{"compound": "monoclinic zirconium dioxide", "space_group": "P2₁/c, monoclinic", "system": "Al_Zr–Cl_O, charge 0, on the O site with 3 Zr at 2.05 to 2.16 Å, atom: Zr with 6 O at 2.05 to 2.24 Å and 1 Cl at 2.50 Å, 2.5 Å from the defect", "method": "r2SCAN", "Bader charge of Zr (ground state) [e]": 2.60, "change in the Bader charge of Zr (from the perfect crystal) [e]": -0.06}